According to DFT-PBE, monoclinic Nb2O5 (niobium(V) oxide) (P21/m) has a calculated minimum vertical band gap of 2.873 eV. In the lab, Nb2O5 (orthorhombic, Pbam) shows a band gap of 3.5 eV.